Calculated properties

a Ge dangling bond (backed by three O) with Al in place of the Ge near the interface of GeO2 on Ge(001) (3.6 Å into the amorphous GeO2 from interface 2) was studied in r2SCAN (remark: one site in one model; a nearby site is lower; a lower state of another sort isn't counted; includes a wider rearrangement of the stack; not checked against measurements), where its passivation reaction energy (negative if exothermic) exchanging atoms with fcc Al and Ge (Fermi level at mid-gap of Ge) equals -4.40 eV.